First-principles data

Formula, Symmetry, System, Method, Remark, Result
GaInZnO₄, "R3m, no. 160", "vanadium at the indium position, ordered model, q = +2", hybrid DFT (HSE06), its small supercell probably lowers the symmetry, 6th shortest V–O interatomic distance 2.16 Å; spring constant along the line from vanadium to the 6th closest oxygen atom -2.4 eV/Å²
gaseous BCl2I, -, name: dichloroiodoborane, ωB97M-V//ωB97X-D3(BJ), -, energy change of the cation on relaxation from the neutral geometry -0.19 eV; ΔE for anion relaxation from the neutral equilibrium structure -0.49 eV